{"formula": "In3GaSe2S2", "sg": "P3m1", "case": "-1% biaxial strain in the (0001) plane", "xc": "r2SCAN+rVV10", "energy relative to the unstrained cell [meV/atom]": 1.836, "mean in-plane stress, positive in tension [GPa]": -1.066}